## Cs2SiH6 (space group Fm-3m, no. 225)
HSE results
computed bandgap: 3.38 eV

## BaO3 (space group Aea2), at 10 GPa
r²SCAN results
maximum first-shell bond length around barium: 2.727 Å
(V − V0)/V0: -13.01 %

## Ba4H4IBr3 (space group I4mm, no. 107)
GGA-PBEsol results
remark: without LO-TO splitting
highest Γ-point phonon frequency: 844 cm^-1

## MgY3N (space group Pm-3m, no. 221), +3% biaxial strain parallel to (001), zero out-of-plane strain
HSE results
remark: doubtful: the average over energy may be far from the value at the Fermi level itself, and can even change the other way
average DOS within approximately ±0.2 eV of the Fermi level: 0.573 states/eV per atom